Q: What does PBEsol ΔSCF on r2SCAN+rVV10 geometries give for a Mo atom (in ClMoO2; bonded to 2 O and Cl, and to Ge of the surface) of the adsorbed product of the step Ge-H* + MoO2Cl2 → Ge-MoO2Cl* + HCl on dimerized Ge(100) (2×1) with a monolayer of H, one on each dimer atom (adsorption density 0.78 nm⁻²) (remark: its lab check passed, but had no case like this; its calibration, in a metal, may not carry over; the product may have lower forms; less sure, as electrons probably drifted into a level that the hole pulls down; less sure for a transition metal in a compound)?
A: The Mo 3d5/2 binding energy (referenced to the vacuum level of the adsorbate-free surface, calibrated to one measured line) is 234.85 eV.

Task: estimate the HSE06 ΔSCF on r2SCAN+rVV10 geometries result for a Mo atom (in Cl4Mo; bonded to 4 Cl, and to O of the surface) of the adsorbed product of the step O-H* + MoCl5 → O-MoCl4* + HCl on α-cristobalite SiO2(101) surface with 4.9 single silanol groups per nm² (adsorption density 0.61 nm⁻²) (remark: its lab check passed, but had no case like this; its calibration, in a metal, may not carry over; the product may have lower forms; less sure, as electrons probably drifted into a level that the hole pulls down; about the mean of a spin-split line; functionals disagree widely; less sure for a transition metal in a compound).
Answer: Mo 3d5/2 binding energy (referenced to the vacuum level of the adsorbate-free surface, calibrated to one measured line) 239.34 eV

Q: What does PBEsol ΔSCF on r2SCAN+rVV10 geometries give for a surface Mo atom (bonded to 10 Mo, and to O and Si of the adsorbate; 0.1 Å above the adsorbate-free surface's top heavy atom) beside intact adsorbed Si(OEt)4 on clean Mo(110) surface (adsorption density 0.89 nm⁻²) (remark: its lab check passed, but had no case like this; partly dissociated, with a bond stretched by over 18%)?
A: The Mo 3d5/2 binding energy (referenced to the Fermi level, calibrated to one measured line) is 227.78 eV and the ΔEB(Mo 3d5/2) relative to the substrate line is -0.12 eV.

Q: What does r2SCAN ΔSCF give for a Mo atom (bonded to 1 O at 2.07 Å and 9 Mo at 2.57 to 3.18 Å; in the electrode's outer plane) in a stack of monoclinic HfO2(010) between Mo(110) electrodes (remark: atoms' shifts narrowly missed their lab check; one small model of the interface)?
A: The Mo 3d5/2 binding energy relative to the Fermi level, calibrated to one measured line is 228.21 eV and the Mo 3d core-level shift relative to the mean binding energy inside the electrode is 0.07 eV.